Simulation summary

monoclinic ordered Ba0.75Sr0.25C2 (C2, no. 5) ([100]–[010] shear strain: +1.8%) was studied in DD-RSH-CAM+SOC, where its theoretical smallest direct gap equals 4.883 eV. tetragonal ordered Rb1.5K0.5Se (P-4m2, no. 115) was studied in HSEsol, where its theoretical smallest direct gap equals 2.642 eV. CsNa2Bi (Fm-3m) was studied in SOGGA (remark: doubtful: the gap is so narrow that the bands may be crossed or inverted), where its theoretical smallest direct gap equals 0.069 eV. BiGaO3 (Cm) (+2% biaxial strain in the (001) plane, other dimensions held) was studied in PBEsol, where its theoretical smallest direct gap equals 2.948 eV. Within rev-vdW-DF2, ScIn2AlN4 (R3m) (-1% biaxial strain in the (0001) plane) is found to have a theoretical smallest direct gap of 1.737 eV. Within HSE06, rhombohedral AlN4Sc2Y (R-3m, no. 166) (under an applied pressure of 9 GPa) is found to have a theoretical smallest direct gap of 2.272 eV. Within HSE06, rhombohedral AuS2Y (R-3m, no. 166) is found to have a theoretical smallest direct gap of 3.605 eV. AlPS3Se (P1) was studied in PBEsol0, where its theoretical smallest direct gap equals 3.906 eV. Within r2SCAN, monoclinic digallium trisulfide (Cc, no. 9) (under an applied pressure of 4 GPa) is found to have a theoretical smallest direct gap of 2.530 eV. As measured, Ga2S3 (α, monoclinic, Cc) at ambient pressure has an optical gap of 3.44 eV. Within HSE06, K2CdCl2Br2 (I4/mmm) (on the lattice of Rb2CdCl2Br2) is found to have a theoretical smallest direct gap of 4.135 eV. RbYIn2Br6 (R3) was studied in HISS, where its theoretical smallest direct gap equals 4.110 eV. rhombohedral ordered Ga0.5Al0.5N (R-3m, no. 166) ([0001]–[1-100] shear strain: +1.5%) was studied in HSE06, where its theoretical smallest direct gap equals 4.141 eV. Within PBEsol, half-Heusler PdSnZr (biaxial ε∥ = +1%, (111) plane) is found to have a theoretical smallest direct gap of 0.964 eV. Within HISS, cubic Ba2GaNbO6 (Fm-3m, no. 225) (biaxial ε∥ = +1.5%, (111) plane) is found to have a theoretical smallest direct gap of 5.408 eV. Sr4As2ClBr (P2/m) (+2% biaxial strain in the (100) plane) was studied in r2SCAN+D4, where its theoretical smallest direct gap equals 1.780 eV. Within HSE06, trigonal C5GeSi6 (P31m, no. 157) ([1-100]–[0001] shear strain: +4.5%) is found to have a theoretical smallest direct gap of 2.161 eV, an energy relative to the unstrained cell of 9.386 meV/atom and a shear stress of 5.702 GPa. tetragonal ordered Sc0.5Al0.5N (I41/amd, no. 141) (under an applied pressure of 4 GPa) was studied in r2SCAN, where its theoretical smallest direct gap equals 1.465 eV. rhombohedral AsCsNa2 (R-3m, no. 166) was studied in rev-vdW-DF2 (remark: doubtful: the gap is so narrow that the bands may be crossed or inverted), where its theoretical smallest direct gap equals 0.046 eV. Within WC, tetragonal ordered Ge0.5Si0.5C (P-4m2, no. 115) (under an applied pressure of 2 GPa) is found to have a theoretical smallest direct gap of 1.797 eV. Within CAM-B3LYP, orthorhombic BiCa2InS5 (Cmc21, no. 36) is found to have a theoretical smallest direct gap of 5.768 eV. Cs4BeSb2 (R-3m) was studied in DD-RSH-CAM+SOC, where its theoretical smallest direct gap equals 2.221 eV. Within r2SCAN, α-germanium(II) telluride (+1% strain along [1-100], no Poisson relaxation) is found to have a theoretical smallest direct gap of 0.873 eV. trigonal AlGaIn4N6 (P3m1, no. 156) was studied in MN15, where its theoretical smallest direct gap equals 2.814 eV. rhombohedral HgMg6Se3Te4 (R3m, no. 160) was studied in HSE06, where its theoretical smallest direct gap equals 1.584 eV and its hole mass (harmonic mean over directions) equals 0.306 m_e.